DFT results

Formula; Symmetry; Case; Method; ΔE_sub [eV]
InSb; -; rhodium substitutional on indium, 1/16 substitution; SevenNet-l3i5 (machine-learned potential); 0.8
Sr₂OsO₆; No. 147; sodium substitutional on strontium, 1/6 substitution; r²SCAN; 5.1